First-principles data

| crystal | symmetry | case | functional | remark | result |
|---|---|---|---|---|---|
| 2H-WSSe | P63mc | sheet, 2 layers | LDA (VWN) | - | conduction-band effective mass 0.60 m₀ |
| Pt$_3$TeSe$_5$ | R3, no. 146 | - | PBE+D3(BJ) | doubtful | DOS near E$_F$ (about ±0.4 eV) 0.279 states/eV per atom |
| Rb2CaSnCl6 | R3 | Tl substituting for Rb (site 1 of 2), 1 in 6 | PBE | - | length of lattice vector a 7.762 angstrom; c-axis lattice parameter 18.87 angstrom; mean distance between the dopant and its 6 nearest neighbours 3.322 angstrom; ΔV/V (per-atom volumes) -0.141 % |
| orthorhombic germanium monosulfide | - | nanosheet, 1 layer thick | LDA | - | conduction-band effective mass 0.28 m₀ |
| CoNiCu | I4mm, no. 107 | - | PBE | - | total magnetic moment per atom 0.73 Bohr magnetons per atom |
| wurtzite CdS | P63mc | Bi substituting for S, 1 in 18 | PBEsol | - | length of lattice vector a 4.143 angstrom; c-axis lattice parameter 6.824 angstrom; mean distance between the dopant and its 4 nearest neighbours 2.798 angstrom; ΔV/V (per-atom volumes) 2.211 % |
| MgHf$_2$O$_5$ | Cmcm, no. 63 | - | PBEsol | doubtful | orientationally averaged effective hole mass (harmonic average) 1.005 m₀ |
| wurtzite ZnS | P63mc | Al substituting for Zn, 1 in 18 | PBEsol | - | energy of substitution 1.08 eV |
| ZrTi$_2$N$_3$ (001) surface | Immm, no. 71 | 9.2 Å slab | LDA | - | work function 3.74 eV |
| Nb$_2$MoSi$_6$ | C222, no. 21 | Ta$_\text{Nb}$ center, doped with 12.5% tantalum | r²SCAN | - | length of lattice vector a 4.712 angstrom; cell length b 8.248 angstrom; c-axis lattice parameter 6.537 angstrom; mean distance between the dopant and its 10 nearest neighbours 2.683 angstrom; ΔV/V (per-atom volumes) -0.081 % |
| LiHg$_3$ | - | (0001)-oriented slab, thickness ≈ 7 Å, Au substituted for the outermost Hg | PBEsol | - | work function 4.38 eV |
| ordered MoAs$_{0.5}$P$_{0.5}$ (010) surface | Pmc2$_1$, no. 26 | 19.2 Å slab | PBE | - | surface formation energy 2.16 J/m^2 |
| ordered WS$_{0.5}$Se$_{0.5}$Te | P3m1, no. 156 | Te$_\text{W}$ (q = 0) center (next to 3 S and 3 Te), 24 atoms per supercell, pure elements as reference | rev-vdW-DF2 | - | defect formation enthalpy ΔH$_f$ 3.93 eV |
| aluminum monoselenide | C2/m, no. 12 | nanosheet, 2-layer | r2SCAN+D4 | - | calculated electronic band gap 1.78 eV |
| rhombohedral graphite (carbon) | - | B$_\text{C}$ center, doped with 2% boron | rev-vdW-DF2 | - | length of lattice vector a 2.474 angstrom; c-axis lattice parameter 9.960 angstrom; mean distance between the dopant and its 3 nearest neighbours 1.492 angstrom; ΔV/V (per-atom volumes) 1.082 % |
| Cu$_2$AlSn | P$\bar{6}$m2, no. 187 | Cu$_\text{Sn}$ (q = 0) center, 32 atoms per supercell, pure elements as reference | PBE | doubtful: it includes the strain energy of another functional's geometry | defect formation enthalpy ΔH$_f$ 0.72 eV |